DFT results

r²SCAN predicts that Hf₃Mn₄Ge₄ (Immm) has a Mn–Ge nearest-neighbor distance of 2.43 angstrom and a Hf–Ge nearest-neighbor distance of 2.84 angstrom.